Calculated properties

Compound	Symmetry	Method	Lattice parameter along the a axis [angstrom]	Cell parameter along the c axis [angstrom]	D_calc [g/cm^3]	Average distance from each atom to its closest neighbor [angstrom]
In3PSb2	P3m1	DFT-r2SCAN	4.484	11.01	5.362	2.696